First-principles data

1. Cs3KRb2Au3Cl3 in Cm: PBEsol bulk modulus 13 GPa
2. ordered Al0.5In0.5NbO4 in P2: SevenNet-l3i5+D3(BJ) (machine-learned potential) bulk modulus 186 GPa
3. GaAl5P3Sb3 in Pmm2: PET-OMAD-S (machine-learned potential) bulk modulus 64 GPa
4. Ag2Al2SSe3 in C2: PET-OMAD-S (machine-learned potential) bulk modulus 51 GPa
5. AgAu3TeSe in Cm: rVV10 bulk modulus 29 GPa
6. ordered Sr2PCl0.5Br0.5 in P2/m: PBEsol bulk modulus 33 GPa
7. SnB2ZrS3O3 in P1: PBEsol bulk modulus 29 GPa
8. Nb3MoSi2Ge2 in Pmm2: PET-OMAD-S (machine-learned potential) (remark: doubtful: it relaxed to a cell whose proportions differ from the given one's by over 8%) bulk modulus 151 GPa
9. Hf4AlPb in I422: HSE06 bulk modulus 119 GPa
10. Ba2PtO4 in Cmmm: SevenNet-l3i5 (machine-learned potential) bulk modulus 70 GPa
11. Sc4AsS4 in I4/m: PBEsol bulk modulus 80 GPa
12. BaSrZnGe in Amm2: PET-OMat-S (machine-learned potential) bulk modulus 22 GPa
13. Co3AgC in Pm-3m: MACE-MPA-0 (machine-learned potential) bulk modulus 183 GPa
14. ordered BaAl0.5Ga1.5Te4 in P-42m: PBEsol bulk modulus 25 GPa
15. Y3In2Ag in P-3m1: PBEsol bulk modulus 68 GPa
16. NiZnAs in F-43m: MACE-MPA-0 (machine-learned potential) bulk modulus 109 GPa
17. Na2Ba in P63/mmc: PBEsol bulk modulus 9 GPa
18. CuAlSe2 in P42/m: r2SCAN bulk modulus 13 GPa [measured: CuAlSe2 (chalcopyrite, I-42d): bulk modulus = 84 GPa]
19. ScAsO4 in I41/a: MACE-MPA-0 (machine-learned potential) bulk modulus 154 GPa
20. Au2Ag2SnSb in I4mm: HSE06 bulk modulus 87 GPa
21. ordered Ba0.25Sr0.5Ca0.25Se in P2/m: PET-MAD-S 1.6+D3(BJ) (machine-learned potential) bulk modulus 46 GPa
22. CaNiPdSi2 in I-4m2: PET-OMat-S (machine-learned potential) bulk modulus 104 GPa
23. Sr2AsCl in R-3m: SevenNet-l3i5 (machine-learned potential) bulk modulus 31 GPa
24. BeZn5Se6 in P3m1: PET-MAD-S 1.6 (machine-learned potential) bulk modulus 62 GPa